Within PBEsol+DMFT, YLu3Co4C4 (space group I-42m, no. 121) is found to have a computed band gap of 0.00 eV. caesium azide (space group P4/mmm, no. 123) was studied in HSE06, where its computed band gap equals 4.93 eV. Within PBEsol+DMFT, ZrTi3Ta4Si4 (space group I4mm) is found to have a computed band gap of 0.00 eV. Within DD-r2SCANH, LuTi2TaO8 (space group I-4m2) is found to have a computed band gap of 5.02 eV.